DFT results

DFT (r2SCAN) gives CaRhIn5 (space group P4/mmm) a formation enthalpy of -0.47 eV per atom.
DFT (r2SCAN) predicts that orthorhombic Ti₃PtC (space group Imma, #74) has a formation enthalpy of -0.94 eV per atom.
DFT (r2SCAN) predicts that hexagonal Sc₂Mn₁₂Si₇ (space group P-6, #174) has a formation enthalpy of -0.40 eV per atom.
DFT (r2SCAN) gives orthorhombic Li₃P₇ (space group P2₁2₁2₁, #19) a formation enthalpy of -0.43 eV per atom.
r²SCAN+rVV10 predicts that Fr2PuI6 (space group Fm-3m) has a formation enthalpy of -1.45 eV per atom.
DFT (r2SCAN) predicts that tetragonal Ca₂Ni₃AlP₄ (space group P-4m2, #115) has a formation enthalpy of -0.85 eV per atom.
r²SCAN+rVV10 gives orthorhombic La₂YSe₄ (space group Cmcm, #63) a formation enthalpy of -2.18 eV per atom.
DFT (r2SCAN) gives rhombohedral Ba₆PtS (space group R-3, #148) a formation enthalpy of -0.81 eV per atom.
r²SCAN+rVV10 gives orthorhombic BaErCuSe₃ (space group Cmcm, #63) a formation enthalpy of -1.86 eV per atom.
DFT (r2SCAN) gives monoclinic Na₂LiScF₆ (space group P2₁/c, #14) a formation enthalpy of -3.54 eV per atom.
DFT (r2SCAN) predicts that orthorhombic Mg₈Au₂Ga₃ (space group Cmmm, #65) has a formation enthalpy of -0.28 eV per atom.
DFT (r2SCAN) predicts that monoclinic In₂Ga₅ (space group C2/m, #12) has a formation enthalpy of 0.05 eV per atom.
DFT (r2SCAN) predicts that monoclinic ZrTiIr₂Bi₂ (space group Pm, #6) has a formation enthalpy of -0.67 eV per atom.
r²SCAN+rVV10 predicts that hexagonal NdTbH₂I₄ (space group P-6m2, #187) has a formation enthalpy of -1.43 eV per atom.
DFT (r2SCAN) predicts that AgIn4Ga (space group I4/mcm) has a formation enthalpy of 0.03 eV per atom.
DFT (r2SCAN) predicts that monoclinic Rb₂InNp₃O₁₂ (space group C2/m, #12) has a formation enthalpy of -2.63 eV per atom.